Computed values

* wolframite-type ScNbO$_{4}$ (space group #13), ion: O, by: vacancy, directions: 1: a learned potential (on structures that it relaxed and DFT didn't) O vacancy migration barrier along the lowest-energy path (machine-learning potential) 1.06 eV
* Sr2DyTaO6 (space group P21/c), ion: O, by: vacancy, directions: 1: a learned potential (on structures that it relaxed and DFT didn't) O vacancy migration barrier along the lowest-energy path (machine-learning potential) 1.24 eV